Formula, Symmetry, System, Method, Remark, Result
lithium ruthenium oxide LiRuO3, Pnma, "(001) facet, 7.5 Å film", HISS, doubtful: it includes the strain energy of another functional's geometry, surface energy 0.27 J/m²
Co-Cu-Al compound CoCu2Al2, I4mm, -, DFT (r2SCAN), -, lattice constant a 2.958 Å; lattice constant c 13.96 Å
scandium indium sulfide ScInS2, R-3m, -, PET-OMAD-S (machine-learned potential), -, formation energy -1.35 eV per atom
AlB3P2As2, P3m1, -, OFR2, -, density of states within about 0.2 eV of the Fermi level 0.131 states/eV per atom
yttrium manganese nickel phosphide Y2MnNi4P3, P-4m2, "Fe-for-Mn substitution, 1 in 4", hybrid DFT (HSE06), -, substitution energy 0.07 eV
FeCd4OSe4, I-4, -, SevenNet-l3i5 (machine-learned potential), -, bulk modulus 52 GPa
BiLaO2Te, Fmm2, -, MACE-MPA-0 (machine-learned potential), -, shear modulus (Hill average) 22.63 GPa; Young's modulus (Hill average) 61.70 GPa; elastic constant C11 143.5 GPa; elastic constant C12 54.25 GPa; elastic constant C13 47.10 GPa; elastic constant C33 102.8 GPa
indium gallium phosphide InGa5P6, P-4m2, "neutral In-on-P antisite defect (site 1 of 3), 24-atom cell", GAM, doubtful, net spin moment of the cell 0.211 μB; largest spin moment on one atom 0.041 μB
Cu3In2, P-3m1, "(0001) surface, 10.8 Å film", DFT (r2SCAN), -, mean distance to the nearest neighbour 2.573 Å; distance between the film's outermost nuclei 9.038 Å; shortest distance between two atoms 2.542 Å
iridium indium bismuth oxide IrIn2BiO8, Cmmm, -, hybrid DFT (HSE06), not the ground state, largest spin moment on one atom 1.012 μB
magnesium boride MgB4, Pnma, "Y-for-Mg substitution, 1 in 8", DFT-PBEsol, -, substitution energy -0.88 eV
Mn-Ga compound MnGa3, P42/mnm, -, DFT (r2SCAN), -, shear modulus (Hill average) 69.26 GPa; Young's modulus (Hill average) 171.1 GPa; elastic constant C11 189.4 GPa; elastic constant C12 72.45 GPa; elastic constant C13 74.65 GPa; elastic constant C33 150.9 GPa
Mg3Se2Te, Cc, "(010) surface, 13.0 Å film", HISS, doubtful: it includes the strain energy of another functional's geometry, surface energy 0.44 J/m²
NiPdTl12, I4/mmm, -, hybrid DFT (HSE06), -, formation energy 0.02 eV per atom
Mn-Ir-Co compound MnIr2Co, P4/mmm, "neutral Co vacancy, 32-atom cell", DFT-PBEsol, doubtful, density of states within about 0.4 eV of the Fermi level 1.086 states/eV per atom; spin polarisation near the Fermi level 36.76 %; net spin moment of the cell 15.86 μB; largest spin moment on one atom 2.512 μB
La-Rh-Au compound La5Rh2Au, Fmmm, "neutral Au-on-Rh antisite defect (site 1 of 2), 32-atom cell, from the pure elements", DFT-PBEsol, -, formation energy 0.10 eV
(001) Ti5C4O surface, Immm, 22.8 Å film, hybrid DFT (HSE06), doubtful, work function 3.46 eV
Pt-Cu compound Pt2Cu, -, "(0001) slab, about 13 Å thick, with Ni for the outermost Pt", hybrid DFT (HSE06), -, calculated band gap 0.00 eV
potassium copper silver antimonide K4CuAgSb2, C2/m, -, SOGGA, -, formation energy -0.27 eV per atom
Fe-Co-Ni-Pd compound Fe2Co8Ni5Pd, Cm, -, DFT (r2SCAN), -, mean distance from Pd to its 12 nearest neighbours 2.532 Å; mean distance from Ni to its 12 nearest neighbours 2.508 Å
Cr-Ir-Rh compound CrIr2Rh, I4/mmm, "(100) facet, 5.7 Å film", PBEsol+DMFT, -, largest lasting moment of a d shell in the paramagnet 3.372 μB; largest instantaneous moment of a d shell 3.666 μB
GeS2, I-42d, "Ti-for-Ge substitution, 1 in 10", DFT (r2SCAN), -, substitution energy -2.42 eV
Ir-Pt compound IrPt2, -, "(10-10) slab, about 12 Å thick ({211} on the underlying cubic axes), with Pd for the outermost Pt", DFT (r2SCAN), -, density of states within about 0.2 eV of the Fermi level 1.418 states/eV per atom
Sc6MoAs2, P-62m, -, PET-OMAD-S (machine-learned potential), -, elastic constant C44 60.19 GPa; Poisson's ratio (Hill average) 0.282; longitudinal speed of sound in a polycrystal 5.320 km/s; transverse speed of sound in a polycrystal 2.930 km/s; elastic Debye temperature 359.1 K
Ti-Nb-Sn compound Ti2NbSn, Ama2, "neutral Sn-on-Ti antisite defect (site 2 of 2), 32-atom cell", r²SCAN-L, -, density of states within about 0.4 eV of the Fermi level 1.179 states/eV per atom
Li3HTeO4, P21/m, "neutral Te vacancy, 36-atom cell, from the pure elements", mBEEF, doubtful: it includes the strain energy of another functional's geometry, formation energy 7.30 eV
YTe2, P4/nmm, "(100) surface, 11.0 Å film", HSE12s, doubtful, density of states within about 0.2 eV of the Fermi level 0.379 states/eV per atom
Zr-Ru-Co-Ga compound ZrRuCoGa, F-43m, "neutral Ga vacancy, 32-atom cell, from the pure elements", PET-MAD-S 1.6 (machine-learned potential), -, formation energy 3.68 eV
SrMgAgAl2, Imm2, "(010) surface, 4.5 Å film", DFT-PBEsol, -, density of states within about 0.2 eV of the Fermi level 0.618 states/eV per atom
Ba6Ga2O, P21/c, "La substituting for Ba (site 1 of 3), 1 in 24", HSEsol, -, density of states within about 0.4 eV of the Fermi level 0.751 states/eV per atom
strontium zinc fluoride SrZnF4, I41/a, "(001) facet, 5.8 Å film", DFT-PBEsol, -, ionization energy 7.98 eV
barium copper arsenide BaCuAs, P213, -, HSEsol, -, calculated smallest direct gap 1.723 eV